Computed values

compound & symmetry & system & method & mean density of states in a window of roughly ±0.4 eV centred on E_F [states/eV per atom] \\
\hline
Hf2TaS4Se2 & No. 8 & - & MS0 & 0.436 \\
Sn3Pt2 & No. 194 & - & WC & 0.343 \\
Pd5YMg2 & No. 139 & Sn_Mg, sublattice concentration 1/8 & HSE06 & 0.266 \\
Al4PdSi & No. 166 & Ge_Al (4-fold site), sublattice concentration 1/16 & LDA & 0.323 \\